Computed values

a free-standing (10-10) film of 8 cation layers cut from wurtzite (P63mc) GaN, bare
functional: PBEsol on r²SCAN+rVV10 geometries
remark: not checked against measurements
surface energy (mean of both faces): 1.77 J/m²
energy relative to the bulk wurtzite (P63mc) phase: 228.3 meV per cation
magnitude of the difference between its faces' vacuum levels: 0.00 eV

gas-phase formation of Si(CH3)3(OCH3) and H2 from SiH(CH3)3 and CH3OH by protonolysis
functional: ωB97M-V//ωB97X-D3(BJ)
reaction enthalpy at 298 K: -98.6 kJ/mol
Gibbs energy of reaction at 100 °C and 1 bar: -85.4 kJ/mol
Gibbs energy of reaction at 200 °C and 1 bar: -81.9 kJ/mol
Gibbs energy of reaction at 300 °C and 1 bar: -78.6 kJ/mol
Gibbs energy of reaction at 400 °C and 1 bar: -75.4 kJ/mol

SiH2OCH(CH2N(CH3)2)(CH3) adsorbed on Si-terminated NiSi2(111)
functional: rev-vdW-DF2
net Bader charge on the adsorbate: 0.01 e
work function change on adsorption (one adsorbate per 1.15 nm²): -0.95 eV
highest harmonic wavenumber of the adsorbate: 3089 cm-1

reaction MoCp(CO)2(NO)* → MoCp(CO)(NO)* + CO* on Mo(110) precovered with 11.4 H per nm², surface cell area 1.75 nm²
functional: harmonic transition-state theory on optB88-vdW//rev-vdW-DF2
remark: the same calculation in rev-vdW-DF2 missed its lab check on clean surfaces' barriers; the barrier may be too high, as the path starts above the reactants' lowest state; may be too fast, as any rise to the separated fragments isn't counted
log10 of the reaction probability per collision from the gas (300 °C, if the layer doesn't block it): 0.0

amorphous InGaZnO_x (In/Ga/Zn molar ratio 1/1/2), Zn atom (bonded to 3 O; to 4 O without the defect; 1.98 Å from the defect) at an O vacancy (charge 0; the missing O was bonded to 1 Ga and 2 Zn; nearest metals Ga at 1.5 Å, Zn at 1.6 Å, Zn at 2.0 Å, Zn at 3.5 Å and Zn at 3.6 Å)
functional: LAK on r²SCAN geometries
remark: such values missed their lab check; a learned potential made the glass
quadrupole coupling C_Q of ⁶⁷Zn: -19.0 MHz

Cl in place of an interfacial Al atom in the NiAl(110)/Ru(0001) coincidence cell, one impurity atom per 0.93 nm², near-coincidence match of 8:15 surface cells, in-plane rotation 30°, misfit accommodated by straining the ruthenium -0.2% and -2.2%
functional: r2SCAN
remark: not checked against measurements; an idealized interface, with no sites tried inside the Ru
segregation energy from a substitutional site in bulk NiAl (negative if bound) (most stable site): -0.82 eV

isolated neutral Mg–Pd atom pair, classical trajectories on the repulsive branch of the lowest potential curve found, at the stated c.m. energy
functional: scalar-relativistic r²SCAN
remark: not checked against measurements
momentum-transfer cross section (at 100 eV): 3.55 Å²
momentum-transfer cross section (at 300 eV): 2.13 Å²
momentum-transfer cross section (at 1000 eV): 1.05 Å²
momentum-transfer cross section (at 3000 eV): 0.502 Å²

SiCl4 adsorption on AlN(0001) covered by NH2 on 0.75 and NH3 on 0.25 of the top Al atoms, molecular adsorbate, areal density 1.00 nm⁻²
functional: r²SCAN+rVV10
remark: the slab has an unscreened polarization field; at best metastable, as a reacted form is lower in r2SCAN+rVV10
deformation energy of the surface: 0.00 eV
deformation energy of the adsorbate: 0.00 eV
interaction energy of the deformed adsorbate and surface: -0.40 eV
nonlocal dispersion term of the adsorption energy: -0.28 eV
zero-point energy change on adsorption: 0.01 eV
highest harmonic wavenumber of the adsorbate: 616 cm-1

gas-phase reaction Zr(CH2tBu)Cl3 → ZrCl3 + CH2tBu
functional: PBE0-D3(BJ)
Zr-C distance to the leaving ligand in the reactant: 2.176 Å
total Wiberg-Mayer bond order to the leaving ligand: 0.92
relaxed force constant of the bond that breaks: 189 N/m
Bader charge on the leaving ligand in the reactant: -0.43 e
electronic dissociation energy to unrelaxed fragments: 334 kJ/mol

aluminum-doped 3C-SiC (F-43m) with [Al_C] = 4.5×10²⁰ cm⁻³ (0.926% of that sublattice), periodic charge-neutral doping, pristine r2SCAN lattice constants, SOC not included
functional: TASK on r²SCAN geometries
remark: not checked against measurements
shift on doping of the lowest level into which the valence band edge splits (majority spin): -0.075 eV
spectral weight of the lowest level into which the valence band edge splits (majority spin): 87 %
shift on doping of the second-lowest level into which the valence band edge splits (majority spin): 1.004 eV
spectral weight of the second-lowest level into which the valence band edge splits (majority spin): 9 %

isolated neutral Ba–Hf atom pair, lowest-energy state found, with respect to the isolated atoms
functional: scalar-relativistic MP2
remark: not checked against measurements
interaction energy (0.4 Å apart): 8525.0 eV
interaction energy (0.7 Å apart): 1311.0 eV
interaction energy (0.8 Å apart): 776.2 eV
interaction energy (0.9 Å apart): 481.9 eV
interaction energy (1 Å apart): 309.0 eV

the (411) twin boundary in θ-CuAl2
functional: r²SCAN + Landauer transport
remark: this method missed its lab check on pure metals' clean boundaries; may include another fault beside the boundary
specific resistance: 0.939 fΩ m²
mean electron reflection probability: 46.7 %
Landauer conductance per area: 0.4976 ×10¹⁵ S/m²

reaction Me-amd* + O* → CH3NC(CH3)NCH2* + OH* on Ni(111), Me-amd: N,N'-dimethylacetamidinate
functional: rev-vdW-DF2
remark: this method missed its lab check
activation barrier from the separately adsorbed reactants: 1.16 eV

fourth transition state in the aqueous cleavage of the Si-N bond of Si(NH2)2F-NHSiH3 (a cluster model of silicon nitride) by water (helped by F⁻), 3 further explicit waters, etchant at 1 mol/L, associative path; at this point: Si-N breaks
functional: B3LYP-D4/C-PCM
Si-N distance (bond to the leaving group): 2.445 Å
magnitude of the imaginary frequency: 179 cm-1

gas-phase reaction SeH(OH) → Se + H2O
functional: PBE0-D3(BJ)
remark: not checked against measurements
reaction enthalpy at 298 K: 83.6 kJ/mol
reaction entropy at 298 K and 1 bar: 103 J/(mol K)

Ni2B (space group I4/mcm), (110) top surface, current along [1-11], single crystal with fully diffuse surfaces
functional: r²SCAN + a Boltzmann size-effect model
remark: not checked against measurements; its bulk resistivity comes from a calculation that missed its lab check
square-wire resistivity at 295 K (5 nm wide): 28.4 μΩ cm
square-wire resistivity at 295 K (10 nm wide): 18.3 μΩ cm
square-wire resistivity at 295 K (20 nm wide): 13.3 μΩ cm

gaseous SeS, name: selenium monosulfide
functional: ωB97X-D3(BJ)
Se-S distance: 2.015 Å

S-substituted α-PbO2-type TiO2 (1 S_O per 8 f.u.), relaxed to zero stress
functional: HSE06 on r²SCAN+rVV10 geometries
remark: the same calculation in r2SCAN+rVV10 missed its lab check; functionals give different forms of the α-PbO2-type cell; these methods wrongly put other TiO2 phases below rutile; the α-PbO2-type cell's phonons weren't tested
energy relative to the rutile phase: -1.7 meV per formula unit

CH3C(CH2)N(ads) → CH3CN(ads) + CH2(ads) on mixed-terminated (Ni/Si) NiSi(111)
functional: r²SCAN+rVV10//rev-vdW-DF2
remark: the same calculation in rev-vdW-DF2 missed its lab check; the surface itself rearranges
activation barrier from the adsorbed reactant: 1.63 eV

In2O3:Sn (Ia-3, [Sn] = 9.5×10²⁰ cm⁻³, 3.12% of In sites), neutral dopants periodically arranged on sites of symmetry -3 with 6-fold oxygen coordination, undoped lattice constants from r2SCAN, SOC omitted
functional: r2SCAN
remark: not checked against measurements; another form is close in energy, and other methods may prefer it
Fermi level above the conduction band edge (undoped host with as many electrons in rigid bands): 1.207 eV
density of states at the Fermi level (undoped host with as many electrons in rigid bands): 1.6e+21 per eV per cm³

gaseous SiH3(NEtMe), name: (ethylmethylamino)silane
functional: binary-encounter-Bethe (BEB) theory on Hartree-Fock orbitals with an ωB97M-V threshold
remark: not checked against measurements
total electron-impact ionization cross section at 10 eV: 0.275 Å²
total electron-impact ionization cross section at 12 eV: 0.615 Å²
total electron-impact ionization cross section at 15 eV: 1.76 Å²
total electron-impact ionization cross section at 20 eV: 4.92 Å²
total electron-impact ionization cross section at 30 eV: 9.75 Å²
total electron-impact ionization cross section at 50 eV: 13.7 Å²

Mg-substituted TiO2 in the brookite phase (1 Mg replacing Ti, 1 O vacancy, 16-f.u. cell), lowest-energy configuration found, zero stress, space group P1
functional: r²SCAN+rVV10
remark: not checked against measurements; the brookite cell's phonons weren't tested
mean bond length of Ti: 1.934 Å
effective coordination number of Ti: 5.6
mean bond length of Mg: 1.994 Å
effective coordination number of Mg: 5

reaction Co(CH2CHCH2)(CO)3(g) + 2/3 Si3H8(g) → CoSi2(s) + CH3CHCH2(g) + 3 CO(g) + 13/6 H2(g)
functional: ωB97M-V with measured sublimation enthalpies and rev-vdW-DF2's formation energy of the solid
remark: this method missed its lab check
reaction enthalpy at 298 K: -2.36 eV

Ru (space group P63/mmc), free-standing 0.41 nm thick (11-20) film, 3 atomic layers
functional: PBEsol + non-self-consistent spin-orbit coupling on rescaled r²SCAN geometries
remark: functionals differ widely on its moments
density of states at the Fermi level: 1.29 states/(eV atom)

F on O's site in a stack of orthorhombic Hf0.5Zr0.5O2 between W(001) electrodes with 6.0 more O per nm², 8.9 Å from the electrode's outer plane at interface 2, in the orthorhombic Hf0.5Zr0.5O2, at a site bonded to 2 Hf + 1 Zr, 7.5×10¹³ per cm²
functional: HSE06
remark: one site in one model; not checked against measurements
formation energy at the electrode's Fermi level (against F2 molecules and O2 molecules): -0.15 eV

β-Si3N4(0001) surface with 6.0 NH2/nm² and 6.0 NH/nm², reaction Hf-N-H* + SiH2I2 → Hf-N-SiH2I* + HI (next cycle's ligand exchange; following N-H* + HfCl4 → N-HfCl3* + HCl and then N-HfCl3* + NH3 → N-HfCl2(NH2)* + HCl and then N-HfCl2(NH2)* + NH3 → N-HfCl(NH2)2* + HCl and then N-HfCl(NH2)2* + NH3 → N-Hf(NH2)3* + HCl; the grafted Hf is bonded to one N and two NH2 of the surface), 1.50 nm² surface cell
functional: HSE06-D3(BJ)//r²SCAN+rVV10
remark: not checked against measurements
adsorption energy before reaction (negative if bound): -2.20 eV
reaction energy (from the separated reactants to the separated products): -0.46 eV
reaction energy (from the separated reactants to the adsorbed products, before desorption): -2.57 eV
desorption energy of the gaseous product: 2.11 eV

ZrOsSi (space group Pnma), r2SCAN structure, axes b < a < c
functional: r²SCAN + spin-orbit coupling + Boltzmann transport with a constant relaxation time
remark: the same calculation in r2SCAN missed its lab check on Hall coefficients for a constant mean free path; it has a gap, or nearly one, in some functional, so may be no metal; a component's sign depends on the scattering that is assumed
ordinary weak-field Hall coefficient at 295 K (negative if electron-like) (field along a): 83.9 ×10⁻¹⁰ m³/C
ordinary weak-field Hall coefficient at 295 K (negative if electron-like) (field along b): 104 ×10⁻¹⁰ m³/C
ordinary weak-field Hall coefficient at 295 K (negative if electron-like) (field along c): 26.5 ×10⁻¹⁰ m³/C
ordinary weak-field Hall coefficient at 295 K (negative if electron-like) (averaged over directions): 71.5 ×10⁻¹⁰ m³/C

bare Au(111) surface, ordered monolayer of the phosphonic acid C12H27O3P (R-PO(OH)2 → RPO3* + H2, R = dodecyl), 4.58 × 10¹⁴ molecules/cm², 1 per cell
functional: optB88-vdW on rev-vdW-DF2 geometries
remark: this kind of calculation missed its lab check; such changes were mostly too negative; noisy by about 0.05 eV; without the herringbone reconstruction
change in work function on coating: 0.03 eV

isolated neutral Co–Rh atom pair, lowest state found, E_int/V_nn, with V_nn the nuclear repulsion energy
functional: scalar-relativistic r²SCAN
remark: not checked against measurements; r2SCAN's free Co atom has a configuration that isn't the lowest in CCSD(T)
screening function (0.9 Å apart): 0.00938
screening function (1 Å apart): 0.00624
screening function (1.1 Å apart): 0.00412
screening function (1.2 Å apart): 0.00266
screening function (1.3 Å apart): 0.00167
screening function (1.4 Å apart): 0.000992

monoclinic HfO2, Fe-on-Hf substitution, charge +1, spin 5/2, about C1 symmetry, nucleus: O with 1 Fe at 1.80 Å and 2 Hf at 2.15 to 2.19 Å, 1.8 Å from the atom with the most spin
functional: HSE06
net p spin on the atom (in its PAW sphere): 0.092 electrons

single P_Si defect 0.4 Å beneath the Si-terminated NbSi2(10-12) surface
functional: rev-vdW-DF2
remark: this method missed its lab check on pure metals
substitution energy (P taken from gaseous PH3 minus 3/2 H2, Si returned to solid Si): -1.17 eV
segregation energy (from the like site 4.1 Å deep, negative if this site is favored): -0.61 eV

splitting of WH(g) into atomic tungsten and atomic hydrogen
functional: CCSD(T)//ωB97X-D3(BJ)
remark: not checked against measurements; a ground state's spin is unsure
bond dissociation energy at 0 K: 2.81 eV